Computed values

Within r2SCAN, the (100) surface of Ta3Mo5 in I4mm (9.0 Å film) is found to have an electronic DOS in a window of about ±0.2 eV centered on the Fermi energy of 0.722 states/eV per atom.